Calculated properties

compound  space group  case  functional  remark  result
NiSi2  Fm-3m  Ge on Si's site  DFT (PBEsol)  not checked against measurements  formation energy relative to the unstrained crystal at -1.5% hydrostatic volume strain 50 meV; formation energy relative to the unstrained crystal at +1.5% hydrostatic volume strain -49 meV; formation energy relative to the unstrained crystal at -2% biaxial strain in the (001) plane 40 meV; formation energy relative to the unstrained crystal at +2% biaxial strain in the (001) plane -31 meV; formation energy relative to the unstrained crystal at -1% strain under [100] uniaxial stress 6 meV; formation energy relative to the unstrained crystal at +1% strain under [100] uniaxial stress -5 meV
near-interfacial V_O defect with one H atom added, a-Al2O3 on a-InGaZnO4  -  d_int = 2.0 Å (in a-Al2O3, from interface #1)  hybrid DFT (HSE06)  one site in one model; a lower structure may be missing; the passivant doesn't stay bonded at the defect; includes a wider rearrangement of the stack; its depth differs with its charge; not checked against measurements  defect passivation energy, H2 molecule reference, mid-gap Fermi level of amorphous InGaZnO4 (negative = energy released) -3.15 eV